DFT results

With r2SCAN+rVV10, we obtain for triclinic lithium calcium plutonium chloride Li2CaPuCl8 [P-1] a hole mass 17° off [101] of 3.3 m₀, a hole mass 9° off [10−1] of 12 m₀ and a hole effective mass at 11° from the normal to the ac plane of 40 m₀.

With r²SCAN, we obtain for the 121Sb Mössbauer resonance in tetragonal Pd4Ca2Ge3Sb [P-4m2] a Sb Mössbauer isomer shift with respect to InSb of 0.27 mm/s, a Sb quadrupole coupling constant of 7.44 mm/s, a V_zz at the Sb nucleus of -17.0 ×10²¹ V/m² and a Sb-site field-gradient asymmetry parameter of 0.00.

Calculations on rhombohedral PbAc2At2 [R-3m] with HSE06 yield a calculated E_g (direct) of 0.87 eV, a calculated band gap including spin-orbit coupling of 0.27 eV and a calculated E_g^dir (with SOC) of 0.62 eV.

Calculations on tetragonal intermetallic Y5Cu2Au [I4/mcm] with r²SCAN yield a DOS at E_F of 1.05 per eV per atom.